Task: estimate the optB88-vdW result for cubic MgRhZnGa intermetallic in No. 216.
Answer: theoretical band gap 0.0 eV

Q: What does AM05 give for In2Al3P3Sb2 in R3m?
A: The theoretical band gap is 0.0 eV.

Q: What does HSE give for tetragonal Hg3SeTe2 in No. 119?
A: The theoretical band gap is 0.0 eV.

Task: estimate the r²SCAN result for orthorhombic Ba4SiGeO8 in No. 31 (at 8 GPa).
Answer: theoretical band gap 5.6 eV